Computed values

According to r²SCAN+rVV10, orthorhombic CsMoO2F3 [Imm2, No. 44] has a ΔHf of -2.6 eV/atom.